Computed values

formula, symmetry, case, functional, remark, result
cobalt disilicide (CoSi₂), "Fm-3m, #225", "free-standing 0.71 nm thick (100) film, 5 atomic layers, Si-terminated on both sides, ordered F adlayer of 7.1 atoms/nm² on the top surface", PBEsol on rescaled r2SCAN geometries, this method missed its lab check on elements' work functions, work function (mean of the top and bottom faces) 5.40 eV
CH3C adsorbed on Si-terminated Mo5Si3(110), -, -, rev-vdW-DF2, -, net Bader charge on the adsorbate -1.05 e; work function change on adsorption (one adsorbate per 1.01 nm²) -0.19 eV; highest harmonic wavenumber of the adsorbate 2964 cm-1